PBEsol predicts that Ru₂CoSn in Fm3̄m has a formation energy from the elements of 0.2 eV atom⁻¹.